First-principles data

When TaNb11 in Immm (-0.5% biaxial strain in the (010) plane) is calculated with r2SCAN, the longest Nb–neighbour distance in the first coordination sphere is 2.903 Å and the lattice strain Δd/d$_{0}$ of the (010) planes is 0.661 %. We ran r2SCAN on Hf3NbO8 in Cmmm (+2% uniaxial strain along [001]) and found that its longest Nb–neighbour distance in the first coordination sphere is 2.186 Å and its average transverse strain is -0.712 %. When Nb$_{5}$Ru in Cmmm, no. 65 is calculated with r2SCAN, the longest Nb–neighbour distance in the first coordination sphere is 3.341 Å.